At the r2SCAN+rVV10 level, GaN(10-10), with one F on each top Ga and one H on each top N, after adsorbing 6.1 HF per nm² (0.99 nm² cell) (remark: a rebuilt layer, which a real surface needn't reach) shows a mean Bader charge before the modification, lifted surface Ga bonded to 3 F of the added atoms of 1.80 e and a mean Bader charge of lifted surface Ga bonded to 3 F from the added atoms, after modification of 2.15 e.